When a Si dangling bond (backed by two N and one O) with added F near the interface of Si4O5N2 on Si(001) (depth in a-Si4O5N2 = 1.9 Å, relative to interface 1) is calculated with HISS (remark: one site in one model; shallow levels aren't counted; a lower structure may be missing), the stable defect charge state q from VBM to CBM of Si is 0.00 e.
When an O vacancy with added 2 F near the interface of HfO2 on Si(001) (0.3 Å into the amorphous HfO2 from interface 1, the upper (001) face of Si against HfO2) is calculated with HSE06 (remark: one site in one model; shallow levels aren't counted), the stable defect charge state q from VBM to CBM of Si is 0.00 e.
When V_O close to the interface in SiO2/Si(001) model 3 (site in the amorphous SiO2 film, 5.6 Å off interface 1, CN = 2 (Si)) is calculated with r²SCAN (remark: one site in one model; shallow levels aren't counted), the stable defect charge state q from VBM to CBM of Si is 0.00 e.
When an N dangling bond (backed by two Si) near the interface of Si3N4 on Si(001) (4.4 Å into the amorphous Si3N4 from interface 1) is calculated with TASK (remark: one site in one model; shallow levels aren't counted), the stable defect charge state q from VBM to CBM of Si is -1 e.
When Si_3≡Si• + F near the Al2O3/Si(001) interface (0.9 Å deep in Si, interface 1, top Al2O3/Si(001) interface) is calculated with HSE06 (remark: one site in one model; shallow levels aren't counted; a lower structure may be missing; the passivant also bonds to other atoms), the stable defect charge state q from VBM to CBM of Si is 0.00 e.
When Si_3≡Si• + H near the Si2N2O/Si(001) interface (d_int = 1.0 Å (in Si, from interface #2)) is calculated with r²SCAN (remark: one site in one model; shallow levels aren't counted; a lower structure may be missing), the stable defect charge state q from VBM to CBM of Si is 0.00 e.
When a silicon dangling bond with one oxygen and two silicon neighbors close to the interface of a HfO2/SiO2 bilayer on Si(001) (model 2) (0.6 Å deep in Si, interface 1, top SiO2/Si(001) interface) is calculated with r²SCAN (remark: one site in one model; shallow levels aren't counted), the stable defect charge state q from VBM to CBM of Si is 0.00 e.
We ran r²SCAN on interstitial H near the interface of ZrO2/SiO2 on Si(001) (1.0 Å into the Si from interface 1, the upper (001) face of Si against SiO2, bonded to 2 Si at charge +1, bonded to 1 Zr at charge -1) (remark: one site in one model; shallow levels aren't counted; its depth differs with its charge) and found that its stable defect charge state q from VBM to CBM of Si is -1 e.